First-principles data

the reaction Al(CH3)2Cl2* → Al(CH3)2Cl* + Cl* on Al-terminated Al3Ti(110) by rev-vdW-DF2 (remark: the saddle is mainly another motion than the bond's breaking) => r(Al···Cl) of the scissile bond in the transition structure 2.52 Å, transition-state imaginary-mode wavenumber with immobile slab atoms, sign dropped 69 cm⁻¹, Q<sub>ads</sub>^TS (Bader, net) -1.02 e, ZPVE correction to the forward barrier height -0.01 eV
the reaction AlClF2* → AlF2* + Cl* on Al/Ir-terminated IrAl(110) by rev-vdW-DF2 (remark: an earlier saddle may be higher) => r(Al···Cl) of the scissile bond in the transition structure 3.00 Å, transition-state imaginary-mode wavenumber with immobile slab atoms, sign dropped 28 cm⁻¹, Q<sub>ads</sub>^TS (Bader, net) -0.20 e, ZPVE correction to the forward barrier height -0.02 eV